DFT results

Formula & Space group & Functional & Remark & Result & experiment \\
\hline
VMoO3 & #148 & r²SCAN+U & - & largest atomic magnetic moment 1.64 μB; saturation magnetisation μ_0M_s 0.00 T & - \\
Na2MnFeH6 & #164 & PBE & - & largest atomic magnetic moment 3.40 μB; saturation magnetisation μ_0M_s 0.00 T; energetic preference for ferromagnetism over the lowest-lying alternative ordering -2.8 meV per magnetic atom & - \\
LiCr2AsO6 & #146 & r²SCAN+U & - & largest atomic magnetic moment 2.39 μB; saturation magnetisation μ_0M_s 0.00 T; energetic preference for ferromagnetism over the lowest-lying alternative ordering -56 meV per magnetic atom & - \\
Rb2MgCrF6 & #123 & r²SCAN+U & - & largest atomic magnetic moment 3.17 μB; saturation magnetisation μ_0M_s 0.00 T; energetic preference for ferromagnetism over the lowest-lying alternative ordering -5 meV per magnetic atom & - \\
Cs2CuS2 & I4/mmm & r2SCAN & the magnetic order is undecided & largest atomic magnetic moment 0.30 μB; saturation magnetisation μ_0M_s 0.06 T; modulus of the electron spin polarization P(E_F) 100 %; energetic preference for ferromagnetism over the lowest-lying alternative ordering 0.0 meV per magnetic atom & - \\
TlFe3TiO7 & P312 & r²SCAN+U & - & largest atomic magnetic moment 3.94 μB; saturation magnetisation μ_0M_s 0.00 T; energetic preference for ferromagnetism over the lowest-lying alternative ordering -237.6 meV per magnetic atom & - \\
FeVO3 & #148 & r2SCAN & - & largest atomic magnetic moment 3.69 μB; saturation magnetisation μ_0M_s 0.70 T; modulus of the electron spin polarization P(E_F) 100 %; energetic preference for ferromagnetism over the lowest-lying alternative ordering -221 meV per magnetic atom & FeVO3 (phase not stated): saturation moment per atom 0.03 μB (4.2 K, at 11 kG, weak net moment, vibrating coil magnetometer) \\
PrHfAs & P4/nmm & r²SCAN+rVV10 & 4f moments left out; the magnetic order is undecided & largest atomic magnetic moment 0.15 μB; saturation magnetisation μ_0M_s 0.07 T; modulus of the electron spin polarization P(E_F) 10 %; energetic preference for ferromagnetism over the lowest-lying alternative ordering 11 meV per magnetic atom & - \\
La2NiCrO6 & #2 & r²SCAN+U & - & largest atomic magnetic moment 1.75 μB; saturation magnetisation μ_0M_s 0.40 T; energetic preference for ferromagnetism over the lowest-lying alternative ordering 10 meV per magnetic atom & - \\
LaPd3O6 & C2/m & r2SCAN & - & largest atomic magnetic moment 0.56 μB; saturation magnetisation μ_0M_s 0.00 T; energetic preference for ferromagnetism over the lowest-lying alternative ordering -6 meV per magnetic atom & - \\
CrF3 & #148 & r²SCAN+U & - & largest atomic magnetic moment 2.43 μB; saturation magnetisation μ_0M_s 0.67 T; energetic preference for ferromagnetism over the lowest-lying alternative ordering 0.0 meV per magnetic atom & CrF3 (R-3c): ordered moment 3 μB (for Cr, 4.2 K) \\
LiTiO2 & I41/a & r²SCAN+U & - & largest atomic magnetic moment 0.64 μB; saturation magnetisation μ_0M_s 0.00 T; energetic preference for ferromagnetism over the lowest-lying alternative ordering -21 meV per magnetic atom & - \\
ScUO4 & #72 & r2SCAN & the magnetic order is undecided & largest atomic magnetic moment 0.88 μB; saturation magnetisation μ_0M_s 0.16 T; energetic preference for ferromagnetism over the lowest-lying alternative ordering 0.0 meV per magnetic atom & - \\
Na5Mg3Mn2Se10 & C2/m & r2SCAN & the magnetic order is undecided & largest atomic magnetic moment 3.36 μB; saturation magnetisation μ_0M_s 0.15 T; modulus of the electron spin polarization P(E_F) 4 %; energetic preference for ferromagnetism over the lowest-lying alternative ordering 2 meV per magnetic atom & - \\
Ni5O6 & #123 & r2SCAN & - & largest atomic magnetic moment 1.72 μB; saturation magnetisation μ_0M_s 0.00 T; modulus of the electron spin polarization P(E_F) 0.0 %; energetic preference for ferromagnetism over the lowest-lying alternative ordering -107 meV per magnetic atom & - \\
CoMnSe2 & #160 & HSE06+D3 & - & largest atomic magnetic moment 4.30 μB; saturation magnetisation μ_0M_s 0.00 T; energetic preference for ferromagnetism over the lowest-lying alternative ordering -137 meV per magnetic atom & - \\
BaNiO2 & #122 & r²SCAN+U & - & largest atomic magnetic moment 1.62 μB; saturation magnetisation μ_0M_s 0.00 T; energetic preference for ferromagnetism over the lowest-lying alternative ordering -12 meV per magnetic atom & - \\
Tl2Mn2CrS4 & #72 & r²SCAN+rVV10 & - & largest atomic magnetic moment 3.84 μB; saturation magnetisation μ_0M_s 0.00 T; energetic preference for ferromagnetism over the lowest-lying alternative ordering -341.1 meV per magnetic atom & - \\
Fe4BeB & #97 & r2SCAN & - & largest atomic magnetic moment 2.62 μB; saturation magnetisation μ_0M_s 1.98 T; modulus of the electron spin polarization P(E_F) 40 %; energetic preference for ferromagnetism over the lowest-lying alternative ordering 176 meV per magnetic atom & - \\
BiPuTe & #139 & r²SCAN+rVV10 & - & largest atomic magnetic moment 5.07 μB; saturation magnetisation μ_0M_s 0.00 T; modulus of the electron spin polarization P(E_F) 0.0 %; energetic preference for ferromagnetism over the lowest-lying alternative ordering -26 meV per magnetic atom & - \\
MnVF5 & #12 & r²SCAN+U & - & largest atomic magnetic moment 4.15 μB; saturation magnetisation μ_0M_s 0.00 T; energetic preference for ferromagnetism over the lowest-lying alternative ordering -10.5 meV per magnetic atom & - \\
Ba8CuS & #164 & r2SCAN & - & largest atomic magnetic moment 0.12 μB; saturation magnetisation μ_0M_s 0.01 T; energetic preference for ferromagnetism over the lowest-lying alternative ordering 62 meV per magnetic atom & - \\
Zr6FeSb2 & P-62m & r2SCAN & - & largest atomic magnetic moment 2.03 μB; saturation magnetisation μ_0M_s 0.00 T; modulus of the electron spin polarization P(E_F) 0.0 %; energetic preference for ferromagnetism over the lowest-lying alternative ordering -5 meV per magnetic atom & - \\
KFeTi2O6 & #38 & r2SCAN & - & largest atomic magnetic moment 3.64 μB; saturation magnetisation μ_0M_s 0.00 T; energetic preference for ferromagnetism over the lowest-lying alternative ordering -199 meV per magnetic atom & - \\